| compound | space group | theory | average atomic basin volume of francium from Bader analysis [Å^3] | average atomic basin volume of antimony from Bader analysis [Å^3] | average atomic basin volume of sulfur from Bader analysis [Å^3] |
|---|---|---|---|---|---|
| Fr4Sb2S5 | Cm | r2SCAN+rVV10 | 43.4 | 33.6 | 37.2 |